r2SCAN meta-GGA run on orthorhombic LiRb2AsO4 (#36) (remark: signs depend on the cell's orientation) finished: piezoelectric strain coefficient (d15) = -5.9 pC/N, piezoelectric strain coefficient (d24) = -6.2 pC/N, piezoelectric strain coefficient (d31) = 0.3 pC/N, piezoelectric strain coefficient (d32) = -1.1 pC/N, piezoelectric strain coefficient (d33) = 0.7 pC/N
r2SCAN meta-GGA run on tetragonal AlNi2Hf2Sb (#122) (remark: signs depend on the cell's orientation) finished: piezoelectric strain coefficient (d14) = -2.9 pC/N, piezoelectric strain coefficient (d36) = -2.6 pC/N